Simulation summary

| Crystal | Symmetry | Case | Theory | Remark | Relative energy vs. the C2/m ordering with 44% heteroatomic pairs [meV/atom] |
|---|---|---|---|---|---|
| Hf3CN2 | C2/m | - | SCAN | doubtful: it includes the strain energy of another functional's geometry | -5.046 |
| TaW2Mo | C2/m, #12 | ordered C2/m structure with 67% unlike-atom pairs | DFT-r2SCAN | - | -9.855 |
| TiWTa2 | C2/m, #12 | ordered C2/m structure with 67% unlike-atom pairs | PW91 | doubtful: it includes the strain energy of another functional's geometry | -8.535 |